Calculated properties

clean (001)-oriented monoclinic HfO2 surface, surface Hf atom (bonded to 5 O and H, and to Si of the adsorbate; 0.9 Å below the adsorbate-free surface's top heavy atom) beside intact adsorbed SiHMe3, adsorbed at a surface density of 0.95 × 10¹⁴ per cm² / PBEsol ΔSCF on r2SCAN+rVV10 geometries (remark: its lab check passed, but had no case like this; the surface is metastable, as it has a lower form; at best metastable, as a reacted form is lower; less sure for a transition metal in a compound) / Hf 4f7/2 core-level shift with respect to the substrate line 0.00 eV